Task: estimate the DFT-PBEsol result for RhCo2 in C2/m (-3% uniaxial strain along [010]).
Answer: d_max from Rh to its first coordination shell 2.625 Å and ⟨ε⊥⟩ 0.923 %

Task: estimate the DFT-PBE result for LiRh3 in Imm2 (-1.6% biaxial strain in the (100) plane).
Answer: d_max from Rh to its first coordination shell 2.707 Å and strain along the (100) plane normal 1.059 %

Q: What does DFT-PBEsol give for Al₄Co₂RhRu in Pmm2?
A: The d_max from Rh to its first coordination shell is 2.969 Å.

Task: estimate the DFT-PBEsol result for Al₅Cu₂NiRh₂ in C2/m (+1.6% uniaxial strain along [010]).
Answer: d_max from Rh to its first coordination shell 3.007 Å and ⟨ε⊥⟩ -0.389 %

Q: What does DFT-r2SCAN give for Al₆Cu₂Rh in C2/m (at 5 GPa)?
A: The d_max from Rh to its first coordination shell is 2.765 Å and the dilatation ΔV/V is -4.101 %.

Q: What does DFT-r2SCAN give for RhRu₂ in Cmcm (-2.4% uniaxial strain along [100])?
A: The d_max from Rh to its first coordination shell is 2.731 Å and the ⟨ε⊥⟩ is 0.595 %.

Q: What does DFT-PBE give for Co₅Rh₂Ru₂Ta₃ in Pmm2 (+1.5% biaxial strain in the (001) plane)?
A: The d_max from Rh to its first coordination shell is 2.704 Å and the strain along the (001) plane normal is -1.589 %.

Task: estimate the DFT (LDA) result for Co₃Rh in P2₁/m (-4.5% biaxial strain in the (100) plane).
Answer: d_max from Rh to its first coordination shell 2.708 Å and strain along the (100) plane normal 4.870 %

Q: What does DFT-PBE give for Al₈CuRh₂Ti in Cmmm (+1.5% uniaxial strain along [001])?
A: The d_max from Rh to its first coordination shell is 2.720 Å and the ⟨ε⊥⟩ is -0.173 %.

Task: estimate the DFT-PBEsol result for RhPtO4 in Cmmm (-0.75% uniaxial strain along [010]).
Answer: d_max from Rh to its first coordination shell 1.977 Å and ⟨ε⊥⟩ 0.139 %

Q: What does DFT-PBEsol give for Fe2RhCo in Cmmm (+1.5% biaxial strain in the (100) plane)?
A: The d_max from Rh to its first coordination shell is 2.910 Å and the strain along the (100) plane normal is -1.767 %.

Task: estimate the DFT-r2SCAN result for RhBi2 in P21/c (+3% biaxial strain in the (001) plane).
Answer: d_max from Rh to its first coordination shell 2.843 Å and strain along the (001) plane normal -2.264 %